Calculated properties

Q: What does Stillinger-Weber (force field) give for Cd₄HgZnS₆ (P3m1) (remark: without LO-TO splitting)?
A: The highest optical phonon frequency at Γ is 441 cm⁻¹.